First-principles data

sodium palladium indium silicide (NaPd4InSi) (space group P4/mmm, No. 123) by PBEsol → line resistivity at 8 nm linewidth and 300 K (square cross-section) 14.5 micro-ohm cm